the reaction Ir(C2H4)2(acac)* → Ir(C2H4)2* + acac* on Ir(111) precovered with 7.4 O per nm² (1.61 nm² cell, acac: acetylacetonate) was studied in harmonic transition-state theory on RPBE//rev-vdW-DF2 (remark: may be too fast, as any rise to the separated fragments isn't counted; the reactant is unbound in this method, so this means little), where its 200 °C forward rate constant, log10(k/s⁻¹) equals 9.1, its 300 °C forward rate constant, log10(k/s⁻¹) equals 10.3 and its 400 °C forward rate constant, log10(k/s⁻¹) equals 11.1. the reaction Rh(MeCp)(chd)* + O* → Rh(chd)* + cyclo[C(CH3)(O)CHCHCHCH]* on Rh(100) (chd: 1,3-cyclohexadiene) was studied in harmonic transition-state theory on r2SCAN+rVV10//rev-vdW-DF2 (remark: the same calculation in rev-vdW-DF2 missed its lab check on barriers; an adsorbed state has a lower form, perhaps behind a barrier; the path may rise further; only an estimate, as no saddle converged), where its log10 k_fwd (s⁻¹ per site, unit coverages) at 200 °C equals 6.5, its log10 k_fwd (s⁻¹ per site, unit coverages) at 300 °C equals 7.4 and its log10 k_fwd (s⁻¹ per site, unit coverages) at 400 °C equals 8.1. the reaction AlH3(N(CH3)3)* → AlH2(N(CH3)3)* + H* on Al/Rh-terminated RhAl(110) precovered with 3.0 CH2CHCH2 per nm² (1.01 nm² of surface per periodic cell) was studied in harmonic transition-state theory on r2SCAN+rVV10//rev-vdW-DF2 (remark: the same calculation in rev-vdW-DF2 missed its lab check on clean surfaces' barriers; may be too fast, as any rise to the separated fragments isn't counted), where its 200 °C forward rate constant, log10(k/s⁻¹) equals 10.9, its 300 °C forward rate constant, log10(k/s⁻¹) equals 11.3, its 400 °C forward rate constant, log10(k/s⁻¹) equals 11.5 and its log10(reaction probability per collision from the gas) at 300 °C, site blocking by the layer ignored equals 0.0. Within harmonic transition-state theory on rev-vdW-DF2, the reaction MoH2(EtCp)2* → MoH2(cyclo[C(CHCH3)CHCHCHCH])(EtCp)* + H* on Mo(110) precovered with 1.7 (EtCp) per nm² (1.75 nm² of surface per periodic cell) (remark: this method missed its lab check on clean surfaces' barriers; an adsorbate's ring lies on the surface, and has nearly left its metal; may be too fast, as any rise to the separated fragments isn't counted) is found to have a 200 °C forward rate constant, log10(k/s⁻¹) of 6.0, a 300 °C forward rate constant, log10(k/s⁻¹) of 7.2 and a 400 °C forward rate constant, log10(k/s⁻¹) of 8.1. Within harmonic transition-state theory on r2SCAN+rVV10//rev-vdW-DF2, the elementary step HCOOH* → HCO* + OH* on the Ru(0001) surface precovered by acetylacetonate (2.5 per nm²) (1.59 nm² cell, acac: acetylacetonate) (remark: the same calculation in rev-vdW-DF2 missed its lab check on clean surfaces' barriers) is found to have a 200 °C forward rate constant, log10(k/s⁻¹) of 11.8, a 300 °C forward rate constant, log10(k/s⁻¹) of 12.1 and a 400 °C forward rate constant, log10(k/s⁻¹) of 12.3. the fragmentation of surface-bound Ti(CH3)Cl3 into TiCl3 and CH3 adsorbates on Al-terminated Al3Ti(110) after preadsorption of 17.1 × 10¹⁴ H atoms/cm² (1.4 nm² of surface per periodic cell) was studied in harmonic transition-state theory on RPBE//rev-vdW-DF2 (remark: the saddle has no imaginary mode on a rigid slab; the layer rearranges into a higher form than its reference, and a lower one may exist; the search may have missed a lower arrangement of the layer; may be too fast, as any rise to the separated fragments isn't counted), where its 200 °C forward rate constant, log10(k/s⁻¹) equals 6.7, its 300 °C forward rate constant, log10(k/s⁻¹) equals 7.6 and its 400 °C forward rate constant, log10(k/s⁻¹) equals 8.3. the reaction HfH(cyclo[CCHCHCHCH])(Cp)* → HfH(Cp)* + cyclo[CCHCHCHCH]* on Hf/N-terminated HfN(100) was studied in harmonic transition-state theory on RPBE//rev-vdW-DF2 (remark: the saddle has no imaginary mode on a rigid slab), where its 200 °C forward rate constant, log10(k/s⁻¹) equals -4.8, its 300 °C forward rate constant, log10(k/s⁻¹) equals -1.7, its 400 °C forward rate constant, log10(k/s⁻¹) equals 0.6 and its log10 of the site-normalized backward rate constant in s⁻¹ at unit coverages, 300 °C equals 6.5. Within harmonic transition-state theory on optB88-vdW//rev-vdW-DF2, the reaction cyclo[CCHCHCHCHCH]* → cyclo[CCCHCHCHCH]* + H* on Pt(111) (remark: the same calculation in rev-vdW-DF2 missed its lab check on barriers) is found to have a 200 °C forward rate constant, log10(k/s⁻¹) of 7.9, a 300 °C forward rate constant, log10(k/s⁻¹) of 9.2, a 400 °C forward rate constant, log10(k/s⁻¹) of 10.0 and a log10 of the site-normalized backward rate constant in s⁻¹ at unit coverages, 300 °C of 6.0. the reaction Al(C2H5)2(Cp)* → Al(C2H5)(Cp)* + C2H5* on Al-terminated θ-CuAl2(001) was studied in harmonic transition-state theory on optB88-vdW//rev-vdW-DF2 (remark: the same calculation in rev-vdW-DF2 missed its lab check on barriers; an adsorbate's ring lies on the surface, and has nearly left its metal), where its 200 °C forward rate constant, log10(k/s⁻¹) equals 11.1, its 300 °C forward rate constant, log10(k/s⁻¹) equals 11.4 and its 400 °C forward rate constant, log10(k/s⁻¹) equals 11.7. the dissociation of adsorbed AlH3F into adsorbed AlH3 and F on the Al/Ru-terminated RuAl(110) surface was studied in harmonic transition-state theory on rev-vdW-DF2 (remark: this method missed its lab check on barriers), where its 200 °C forward rate constant, log10(k/s⁻¹) equals 8.5, its 300 °C forward rate constant, log10(k/s⁻¹) equals 9.5, its 400 °C forward rate constant, log10(k/s⁻¹) equals 10.1 and its log10 of the site-normalized backward rate constant in s⁻¹ at unit coverages, 300 °C equals 13.0. the reaction SiCl3N(CH3)2* → SiCl2N(CH3)2* + Cl* on Ni/Si-terminated NiSi(010) (axes b < a < c) was studied in harmonic transition-state theory on r2SCAN+rVV10//rev-vdW-DF2 (remark: the same calculation in rev-vdW-DF2 missed its lab check on barriers), where its 200 °C forward rate constant, log10(k/s⁻¹) equals 10.4, its 300 °C forward rate constant, log10(k/s⁻¹) equals 10.5, its 400 °C forward rate constant, log10(k/s⁻¹) equals 10.6, its log10 of the site-normalized backward rate constant in s⁻¹ at unit coverages, 300 °C equals -2.6 and its log10 of the reactive sticking probability at 300 °C equals -0.6. Within harmonic transition-state theory on r2SCAN+rVV10//rev-vdW-DF2, Zr(C2H5)Cl3* splitting into ZrCl3* and C2H5* on the (110) facet of D0₂₃-ZrAl3, Al-terminated (remark: the same calculation in rev-vdW-DF2 missed its lab check on barriers) is found to have a 200 °C forward rate constant, log10(k/s⁻¹) of 7.2, a 300 °C forward rate constant, log10(k/s⁻¹) of 8.4, a 400 °C forward rate constant, log10(k/s⁻¹) of 9.3 and a log10 of the site-normalized backward rate constant in s⁻¹ at unit coverages, 300 °C of 11.8. Within harmonic transition-state theory on r2SCAN+rVV10//rev-vdW-DF2, the surface step Al(C2H5)3(ads) → Al(C2H5)2(ads) + C2H5(ads) on Al/Ir-terminated IrAl(110) with a preadsorbed F coverage of 9.8 nm⁻² (1.02 nm² of surface per periodic cell) (remark: the same calculation in rev-vdW-DF2 missed its lab check on clean surfaces' barriers; the surface itself rearranges; an adsorbed state may be short-lived; it may split as it lands; the layer has a lower arrangement that the search missed; the saddle has no imaginary mode on a rigid slab; the search may have missed a lower arrangement of the layer; may include a further rebuilding of the surface; may be too fast, as any rise to the separated fragments isn't counted) is found to have a 200 °C forward rate constant, log10(k/s⁻¹) of 12.4, a 300 °C forward rate constant, log10(k/s⁻¹) of 12.4 and a 400 °C forward rate constant, log10(k/s⁻¹) of 12.5. *Al(CH2CHCH2)Cl2 → *AlCl2 + *CH2CHCH2 on the Al-terminated (100) facet of NiAl was studied in harmonic transition-state theory on RPBE//rev-vdW-DF2, where its 200 °C forward rate constant, log10(k/s⁻¹) equals 11.9, its 300 °C forward rate constant, log10(k/s⁻¹) equals 12.1, its 400 °C forward rate constant, log10(k/s⁻¹) equals 12.2, its log10 of the site-normalized backward rate constant in s⁻¹ at unit coverages, 300 °C equals 6.6 and its log10 of the reactive sticking probability at 300 °C equals 0.0. Within harmonic transition-state theory on r2SCAN+rVV10//rev-vdW-DF2, the reaction SiH3CH3* → CH3* + SiH3* on Si-terminated tetragonal MoSi2(112) precovered with 3.6 (Cp) per nm² (1.65 nm² of surface per periodic cell) (remark: the same calculation in rev-vdW-DF2 missed its lab check on clean surfaces' barriers; the barrier may be too high, as the path starts above the reactants' lowest state; the layer rearranges into a higher form than its reference, and a lower one may exist; the search may have missed a lower arrangement of the layer) is found to have a 200 °C forward rate constant, log10(k/s⁻¹) of -16.0, a 300 °C forward rate constant, log10(k/s⁻¹) of -11.3, a 400 °C forward rate constant, log10(k/s⁻¹) of -7.9 and a log10(reaction probability per collision from the gas) at 300 °C, site blocking by the layer ignored of -24.0. the elementary step SiH2Cl2* → SiHCl2* + H* on the Si-terminated (10-12) surface of NbSi2 at a preadsorbed Si coverage of 13.7 nm⁻² (1.53 nm² of surface per periodic cell) was studied in harmonic transition-state theory on RPBE//rev-vdW-DF2 (remark: the layer has a lower arrangement that the search missed; the surface itself rearranges; the reactant is unbound in this method, so this means little), where its 200 °C forward rate constant, log10(k/s⁻¹) equals 4.2, its 300 °C forward rate constant, log10(k/s⁻¹) equals 5.5 and its 400 °C forward rate constant, log10(k/s⁻¹) equals 6.4. the reaction AlCpCl* → Al(Cp)* + Cl* on Al-terminated Ni2Al3(10-11) was studied in harmonic transition-state theory on optB88-vdW//rev-vdW-DF2 (remark: the same calculation in rev-vdW-DF2 missed its lab check on barriers; the saddle has no imaginary mode on a rigid slab; the saddle is mainly another motion than the bond's breaking), where its 200 °C forward rate constant, log10(k/s⁻¹) equals 11.2, its 300 °C forward rate constant, log10(k/s⁻¹) equals 11.7, its 400 °C forward rate constant, log10(k/s⁻¹) equals 12.0 and its log10 of the site-normalized backward rate constant in s⁻¹ at unit coverages, 300 °C equals 9.2. Within harmonic transition-state theory on r2SCAN+rVV10//rev-vdW-DF2, the reaction cyclo[C(CH3)(SiI2)CHCHCHCH]* → cyclo[C(CH3)(SiI)CHCHCHCH]* + I* on Si-terminated HfSi(210) (axes b < c < a) (remark: the same calculation in rev-vdW-DF2 missed its lab check on barriers) is found to have a 200 °C forward rate constant, log10(k/s⁻¹) of 12.1, a 300 °C forward rate constant, log10(k/s⁻¹) of 12.4, a 400 °C forward rate constant, log10(k/s⁻¹) of 12.5 and a log10 of the site-normalized backward rate constant in s⁻¹ at unit coverages, 300 °C of 9.1.